{"formula": "gaseous SiMe2(OSiMe3)⁺", "case": "singlet, cation of: dimethyl(trimethylsiloxo)silicon", "xc": "ωB97X-D3(BJ)", "Hirshfeld charge of the central Si atom [e]": 0.74, "net charge on each methyl ligand from Hirshfeld population analysis [e]": 0.09, "Hirshfeld charge on the trimethylsiloxo ligand [e]": 0.07}
{"formula": "gaseous SiMe2(OSiH3)", "case": "name: dimethyl(siloxo)silicon", "xc": "ωB97X-D3(BJ)", "Hirshfeld charge of the central Si atom [e]": 0.34, "net charge on each methyl ligand from Hirshfeld population analysis [e]": -0.07, "Hirshfeld charge on the siloxo ligand [e]": -0.20, "Hirshfeld spin population on the central Si atom": 0.72, "Hirshfeld ρ_s per Me ligand": 0.09, "Hirshfeld spin population on the siloxo ligand": 0.09}
{"formula": "gaseous Si(SiH3)3⁺", "case": "singlet, cation of: tris(silyl)silicon", "xc": "ωB97X-D3(BJ)", "Hirshfeld charge of the central Si atom [e]": 0.34, "Hirshfeld charge on each silyl ligand [e]": 0.22}
{"formula": "gaseous Si(SiH3)F2", "case": "name: difluoro(silyl)silicon", "xc": "ωB97X-D3(BJ)", "Hirshfeld charge of the central Si atom [e]": 0.34, "total charge of the silyl moiety in the Hirshfeld scheme [e]": 0.06, "charge on each fluorine atom by Hirshfeld partitioning [e]": -0.20, "Hirshfeld spin population on the central Si atom": 0.69, "Hirshfeld spin population on the SiH₃ ligand": 0.19, "integrated spin density on each F atom (Hirshfeld partitioning)": 0.06}
{"formula": "gaseous Si2Me6⁺", "case": "doublet, cation of: hexamethyldisilane", "xc": "ωB97X-D3(BJ)", "Hirshfeld charge of the central Si atom [e]": 0.43, "net charge on each methyl ligand from Hirshfeld population analysis [e]": 0.02, "Hirshfeld charge on the trimethylsilyl ligand [e]": 0.50, "Hirshfeld spin population on the central Si atom": 0.33, "Hirshfeld ρ_s per Me ligand": 0.06, "Hirshfeld spin population on the trimethylsilyl ligand": 0.50}